Simulation summary

[DFT-r2SCAN] Pb2 Se1 Sn1 Te2 in P-3m1, trigonal, -1.2% [11-20] uniaxial strain: mean atomic volume = 32.0 Å^3/atom
[DFT (LDA)] ordered In0.25Ga0.25Al0.5Sb in Cm, monoclinic: mean atomic volume = 29.5 Å^3/atom